Cr3Si contact to AlN(000-1) | r2SCAN with HSE06 band edges (remark: this method failed its lab check) | electron barrier: 2.40 eV | hole barrier: 3.20 eV
Im-3m Ta(110) on F-43m AlSb(110) | r2SCAN+rVV10 (remark: this method failed a lab check: work of separation) | work of separation: 2.50 J/m²
P42/mnm NiF2(101) on Pnma GeSe(100) | r2SCAN+rVV10 with HSE06 band edges | valence offset (film less substrate): -3.50 eV | conduction offset (film less substrate): 1.15 eV
Al contact to GaP(110) | r2SCAN with HSE06 band edges (remark: this method failed a lab check: a barrier's change between two contacts on one III–V crystal; this method failed a lab check: a barrier's change between two nitrides or other such compounds on Si or Ge) | electron barrier: 1.31 eV | hole barrier: 0.92 eV; vs experiment: Al on GaP: Schottky barrier for electrons 1.05 eV (300 K, n-type, chemically etched surface, photoresponse), Schottky barrier for holes 1.17 eV (interface Fermi level above valence band maximum)